Computed values

Formula; Space group; Theory; Remark; Result
AuFe2RbCl8; P-1, No. 2; HSE; -; "calculated direct gap Eg^dir 2.72 eV; calculated fundamental gap including spin–orbit effects 2.54 eV"
Cd2Cs3Br2Cl5; I4/mmm, No. 139; HSE; -; "calculated direct gap Eg^dir 3.88 eV; calculated fundamental gap including spin–orbit effects 3.55 eV"
HfTlRbS3; P21/m, No. 11; HSE; -; "calculated direct gap Eg^dir 2.06 eV; calculated fundamental gap including spin–orbit effects 2.00 eV; calculated minimum direct band gap with spin-orbit coupling 2.05 eV"
Fr3TcO4; Pmn21; HSE; -; calculated direct gap Eg^dir 1.52 eV
PaPm3Cs3S8; R-3m, No. 166; r²SCAN+rVV10; 4f levels left out; "calculated direct gap Eg^dir 0.33 eV; calculated fundamental gap including spin–orbit effects 0.25 eV"
MnSr2BaO5; I4/mcm, No. 140; r²SCAN+U; -; calculated direct gap Eg^dir 1.53 eV
C18H18O4; P-1, No. 2; HSE; -; "calculated direct gap Eg^dir 4.03 eV; calculated fundamental gap including spin–orbit effects 3.90 eV"
NpBiLiS4; Imma, No. 74; HSE; -; calculated direct gap Eg^dir 1.78 eV
Sm4N2S3; C2/m, No. 12; HSE; 4f levels left out; calculated direct gap Eg^dir 2.16 eV
NaBaBi; P-62m; HSE; -; "calculated direct gap Eg^dir 0.90 eV; calculated fundamental gap including spin–orbit effects 0.45 eV; calculated minimum direct band gap with spin-orbit coupling 0.45 eV"
ordered TiMnCoGe0.5Si0.5; P-4m2, No. 115; r²SCAN; -; calculated direct gap Eg^dir 0.46 eV
AuAgSr2O4; C2/m, No. 12; HSE; -; "calculated direct gap Eg^dir 2.88 eV; calculated fundamental gap including spin–orbit effects 2.63 eV; calculated minimum direct band gap with spin-orbit coupling 2.94 eV"